Simulation summary

crystal, space group, system, functional, theoretical largest energy gap near the Fermi level [eV], theoretical E_LUMO − E_HOMO [eV]
strontium tungsten oxide, "C2/c, No. 15", "Mo substitutional on W, substitution level 1/4", HSE06 hybrid DFT, 5.453, 5.453
Ge3Si3N8, R3, "Se substituting for N (next to 3 Si), 1 in 16", DFT (PBE), 1.516, 0.000
otavite (cadmium(II) carbonate), "R-3c, No. 167", -, DFT (PBE), 2.611, 2.611
Ga1 N2 Sc1, "R-3m, No. 166", -, DFT-LDA, 1.340, 1.340